Computed values

## Ag₄CdGe₂S₇ (No. 9), Sn(Ge) (site 2 of 2), 1 in 4
LDA results
remark: doubtful: it includes the strain energy of another functional's geometry
substitutional energy: 0.1 eV

## Hg₃STe₂(100) (No. 119), 4.5 Å film
r2SCAN results
electron affinity: 4.2 eV

## HfIrIn (No. 189), Ir(In)⁰, 27-atom cell, from the pure elements
r2SCAN+SOC results
remark: doubtful: it includes the strain energy of another functional's geometry
formation enthalpy: 0.8 eV

## MoRh₄ (No. 12)
PBEsol results
DOS within ~0.4 eV of EF: 1.115 states/eV per atom

## MgCd₂HgTe₄ (No. 156), Vac(Te)⁰ (next to 1 Hg and 3 Mg), 32-atom cell, from the pure elements
r2SCAN results
formation enthalpy: 2.3 eV

## BaVRuO6 (P312)
HSE12 results
remark: not the ground state
calculated band gap: 2.2 eV

## Ca₄Mg(110) (No. 87), 6.8 Å film
PBEsol results
DOS within ~0.2 eV of EF: 1.335 states/eV per atom

## W₃Mo₂S₁₀, Vac(S)⁰ (site 4 of 5) in a sheet, 30-atom cell
r2SCAN results
IP: 5.8 eV

## Zr₄Al(110) (No. 87), 14.9 Å film
HSE06 results
remark: doubtful: it includes the strain energy of another functional's geometry
surface energy per unit area: 2.1 J m-2

## EuIrAl4Si2 (P4/mmm), Zr substituting for Eu, 1 in 4
PBEsol results
remark: doubtful: the result may have an error that comes from the set-up or the analysis
mean distance between the dopant and its 16 nearest neighbours: 3.274 angstrom

## InGa₃Al₃N₇ (No. 8)
PET-OMAD-S (machine-learned potential) results
G_Hill: 93.77 GPa
modulus of elasticity (Hill average): 239.3 GPa
highest Gamma-point phonon wavenumber of the calculated cell: 760.0 cm-1
enthalpy of mixing ΔH_mix from the Imm2 end members In₄Al₃N₇ and Ga₄Al₃N₇: 11.55 meV per atom
VRH Poisson's ratio: 0.276
empirically estimated Vickers hardness: 14.16 GPa

## ZnW₈N₉ (No. 160), close pair
N12 results
remark: doubtful: the average over energy may be far from the value at the Fermi level itself, and can even change the other way
DOS within ~0.4 eV of EF: 0.420 states/eV per atom

## CrAg₈(001) (No. 139), 6.1 Å film
HSE06 results
calculated band gap: 0.0 eV

## Pt6Ag5 (C2/m), (100) surface, 7.4 Å film
PET-OMAD-S (machine-learned potential) results
surface energy per unit area: 1.8 J m-2

## HfV (No. 221)
PBEsol results
bulk modulus: 106 GPa

## Ca3Pt7Zn2 (C2/m), Al substituting for Zn, 1 in 6
rev-vdW-DF2 results
DOS within ~0.4 eV of EF: 0.499 states/eV per atom

## Ti3CoRu2Si3 (Amm2)
PBEsol results
remark: doubtful: the average over energy may be far from the value at the Fermi level itself, and can even change the other way
DOS within ~0.4 eV of EF: 0.673 states/eV per atom

## Hf₂V₃Rh (No. 166), neutral vanadium-on-Rh antisite, 24-atom cell, from the pure elements
PBEsol results
formation enthalpy: 1.8 eV

## PdNi₂Al₃(101) (No. 123), 5.5 Å film
HISS results
DOS within ~0.2 eV of EF: 0.410 states/eV per atom

## Ga₂AlP₂As (No. 69)
r2SCAN results
DOS within ~0.4 eV of EF: 0.412 states/eV per atom

## MnFe₂Co(11-20) (No. 187), 4.9 Å film
PBEsol results
surface energy per unit area: 3.4 J m-2

## CuZn2Al (I4/mmm), (100) surface, 3.8 Å film
PET-OMAD-S (machine-learned potential) results
surface energy per unit area: 1.2 J m-2

## CaTi₄O₈ (No. 166), Vac(Ti)⁰ (site 1 of 2), 26-atom cell
LDA results
DOS within ~0.4 eV of EF: 0.561 states/eV per atom

## Au₂CuZn₄(0001) (No. 166), 13.6 Å film
HSE06 results
remark: doubtful: it includes the strain energy of another functional's geometry
surface energy per unit area: 0.8 J m-2

## In₃GaS₄ (No. 6), Vac(S)⁰ (site 4 of 4), 32-atom cell, from the pure elements
r2SCAN results
remark: doubtful: it includes the strain energy of another functional's geometry
formation enthalpy: 2.5 eV

## ZrGeO4 (I41/a)
HSE06 results
single-crystal elastic constant C44: 80.46 GPa
VRH Poisson's ratio: 0.312
polycrystalline longitudinal sound velocity: 7.745 km s⁻¹
polycrystalline shear wave velocity: 4.051 km s⁻¹
elastic Debye temperature θD: 618.2 K

## LaBrI₂ (No. 63), two-dimensional crystal, 1 layer
rVV10 results
cleavage energy: 0.3 J m-2

## Mg₂CdS₂Se(010) (No. 36), 10.7 Å film
LDA results
remark: doubtful: it includes the strain energy of another functional's geometry
surface energy per unit area: 0.6 J m-2

## RbK3Na2As2 (P3m1), neutral Rb vacancy, 32-atom cell
BEEF-vdW results
remark: doubtful
total spin magnetic moment of the cell: 0.496 μB
highest spin moment of any atom: 0.046 μB

## Sr3CaS4 (P4/mmm), (110) surface, 14.7 Å film
r2SCAN results
calculated direct gap Eg,dir: 2.919 eV

## Sr2Pd3InGe4 (C222), Si substituting for Ge (site 2 of 3), 1 in 12
PBEsol results
DOS within ~0.4 eV of EF: 0.417 states/eV per atom

## Ca₂Nb₂O₇ (No. 227), Mo(Nb), 1 in 8
PBEsol results
total spin magnetic moment of the cell: 1 μB
highest spin moment of any atom: 0.494 μB